Within DFT-r2SCAN, W at an interstitial site (W(i)) in monoclinic hafnium(IV) oxide (μ_tot(q = -3) = 1 μB, μ_tot(q = -4) = 0 μB) (remark: one charge is never the lowest (negative U); one charge would lose its carrier to a band) is found to have a total mass-weighted distortion ΔQ (-3/-4) of 6.61 amu^½ Å and a largest atom displacement on changing charge state, -3/-4 of 0.40 Å.
Si on Hf's site next to a vacancy of O in HfZrO4 in Pc (on the O site with 2 Hf + 1 Zr neighbours at a mean 2.11 Å, net spin 0 μB at charge 0 and 1 μB at charge -1, in a metastable form at charge 0) was studied in DFT-HSE06, where its total mass-weighted distortion ΔQ (0/-1) equals 4.56 amu^½ Å and its largest atom displacement on changing charge state, 0/-1 equals 0.62 Å.